First-principles data

InGaAl3P5 (R3m, #160), (11-20) slab, 3.9 Å thin film by PET-OMat-S (machine-learned potential) → surface energy 0.60 J/m²
YPd2Si (P6_3/mmc, #194), (10-10) slab, 3.7 Å thin film by r2SCAN+rVV10 → work function 3.54 eV
Hf2Ta3Si4 (P2_1/c, #14), neutral Si vacancy (V_Si) (next to 3 Hf, 1 Si and 5 Ta), supercell of 36 atoms by DFT-r2SCAN → density of states within about 0.4 eV of the Fermi level 0.282 states/eV per atom
YbHg (Pm-3m), Lu substituting for Yb, 1 in 16 by BEEF-vdW (remark: doubtful: it includes the strain energy of another functional's geometry) → substitution energy 0.45 eV
FeNiSe4 (C2/m, #12), sheet, 1-layer-thick film by r2SCAN+rVV10 → magnetic moment 0.30 μB per atom
Ta3IrRh2 (P4/mmm), neutral Rh-on-Ta antisite (next to 8 Rh and 4 Ta), 24-atom cell by DFT-PBEsol → density of states within about 0.4 eV of the Fermi level 0.738 states/eV per atom
Hf2GaAs3 (P-4m2, #115), substitutional Hg impurity at the Ga site (Hg_Ga), 1 in every 8 substituted by AM05 → density of states within about 0.4 eV of the Fermi level 0.355 states/eV per atom
Ta2VO6 (C2/m, #12) by DFT-r2SCAN → largest spin moment on one atom 2.377 μB
Sc2HfCu (P4/mmm, #123), (110) slab, 8.9 Å thin film by DFT (LDA) (remark: doubtful: it includes the strain energy of another functional's geometry) → surface energy 1.60 J/m²
RuCo2Al3 (P4/mmm, #123) by DFT-HSE06 → density of states within about 0.2 eV of the Fermi level 0.236 states/eV per atom
CaPbTi2O6 (Amm2, #38), neutral Ti on the Ca site (Ti_Ca), supercell of 40 atoms by PBEsol+DMFT → largest lasting moment of a d shell in the paramagnet 0.991 μB, largest instantaneous moment of a d shell 1.372 μB
Sr2Si2S3O3 (Fmmm, #69) by DFT-PBEsol → density of states within about 0.4 eV of the Fermi level 0.190 states/eV per atom
Rh3Co7 (Amm2, #38), (110) slab, 3.9 Å thin film by DFT-HSE06 (remark: doubtful: it includes the strain energy of another functional's geometry) → surface energy 1.76 J/m²
Hg4SeS3 (Pm) by rev-vdW-DF2 (remark: doubtful: the cell and its end members may not have kept one structure) → energy of mixing from HgS and HgSe in the Pnma structure 3.871 meV/atom
Ti (P6/mmm) by DFT-r2SCAN → density of states within about 0.4 eV of the Fermi level 1.030 states/eV per atom
MoCo3Al2 (P4/mmm), (101) surface, 13.1 Å film by DFT (LDA) → density of states within about 0.2 eV of the Fermi level 0.692 states/eV per atom
Y5Ni2Bi (Fmmm, #69), neutral Bi vacancy (V_Bi), 32-atom cell, μ_i = μ_i(pure element) by DFT-PBEsol → formation energy 3.05 eV
Ca3MgIn (Cmcm, #63), (001) slab, 10.9 Å thin film by DFT-r2SCAN → density of states within about 0.2 eV of the Fermi level 0.630 states/eV per atom
Zr2TiIn (P4/mmm, #123), neutral Ti vacancy (V_Ti), 32-atom cell, μ_i = μ_i(pure element) by SevenNet-0 (machine-learned potential) → formation energy 1.08 eV
MnFe3PtNi3 (Imm2) by PBEsol+DMFT → largest lasting moment of a d shell in the paramagnet 3.117 μB, largest instantaneous moment of a d shell 3.393 μB
InGaAlP3 (Pm, #6), neutral In vacancy (V_In) (site 1 of 2), 24-atom cell, μ_i = μ_i(pure element) by DFT-HSE06 (remark: doubtful: it includes the strain energy of another functional's geometry) → formation energy 4.88 eV
Sc2SeS (P63/mmc) by DFT-r2SCAN → volume 18.9 Å³ per atom
Rh3Ga (Pm-3m, #221), (111) slab, 10.9 Å thin film by DFT-r2SCAN → work function 4.90 eV
MgTa2Pd9 (P4/mmm, #123), neutral Ta vacancy (V_Ta), supercell of 24 atoms by DFT-HSE06 → density of states within about 0.4 eV of the Fermi level 0.436 states/eV per atom